Calculated properties

melt-quenched amorphous InGaZnO4 (quench rate 3 K/ps), O atom (bonded to 3 In and 1 Ga at 1.86 to 2.31 Å), pristine, quenched model 1 by r²SCAN with semicore states (remark: such values missed their lab check; a learned potential made the glass) → ¹⁷O quadrupole coupling constant (C_Q) -1.88 MHz